DFT results

Ge2Mn6ScSn4 (space group P6/mmm); PBE; enthalpy of formation: -0.21 eV/atom